First-principles data

Ag2SnF6 (space group P42/mnm) / r²SCAN / volume per atom 16.4 Å³/atom
ordered Zr0.5Ti0.5O2 (space group I41/a, No. 88), electrons in the conduction band / r2SCAN + spin-orbit coupling / maximum PF/τ at 300 K 22 ×10¹⁰ W/(m K² s) / maximum PF/τ at 600 K 39 ×10¹⁰ W/(m K² s) / maximum PF/τ at 900 K 44 ×10¹⁰ W/(m K² s)